PET-OMat-S (machine-learned potential) predicts that the Sb_{Bi} defect (site 2 of 3) in tetragonal BaBi₄Mg₂Sr in I4mm (1 in 20) has a substitution energy of -0.37 eV.
OFR2 gives orthorhombic Fe₂Ni₇Pd₃ in Cmmm a calculated bandgap of 0.00 eV.
r2SCAN+SOC predicts that the (110) tetragonal BiSn₄Te₅ surface in I4/m (21.1 Å film) has a workfunction of 3.99 eV.
PBEsol+SOC predicts that a slab cut parallel to the (100) plane of B₂Ba₂CdO₆ (about 8 Å thick) has an IP of 4.24 eV.
r2SCAN gives Sc3PdO in I4/mcm a unit-cell edge length a of 6.090 angstrom, a unit-cell parameter c of 8.829 angstrom, a density of 5.220 g/cm^3, a ⟨dNN⟩ of 2.318 angstrom and a shortest interatomic contact of 2.207 angstrom.
PBEsol gives a neutral N vacancy (next to 2 Hf and 4 Zr) in HfZrCN in P4mm (48-atom cell, from the pure elements) an E_f of 3.55 eV.
HISS gives the (100) orthorhombic GdO₄Sr₂ surface in Pbam (9.2 Å film) a largest single-site spin moment (m_max) of 6.865 Bohr magnetons.
HISS+SOC predicts that the V_{S}× defect in rhombohedral CHfSZr in R3m (28-atom cell) has a D(E) averaged from about 0.4 eV below to about 0.4 eV above EF of 0.165 states/eV per atom.
PBEsol+DMFT predicts that the (100) surface of TiVO4 in Pmma (5.7 Å film) has a calculated bandgap of 0.00 eV.
r2SCAN gives Sb substituting for Ge in Na2TiGeO5 in P4/nmm (1 in 4) a unit-cell edge length a of 6.740 angstrom, a unit-cell parameter c of 5.172 angstrom, an avg. dopant–NN distance (4 neighbors) of 1.963 angstrom and a per-atom volume change ΔV/V0 of 3.619 %.
HSE06 gives monoclinic SSe₅Sn₅ in C2/m a D(E) averaged from about 0.4 eV below to about 0.4 eV above EF of 0.336 states/eV per atom.
AM05 gives Mg5ZrTa3 in Imm2 a D(E) averaged from about 0.4 eV below to about 0.4 eV above EF of 0.599 states/eV per atom.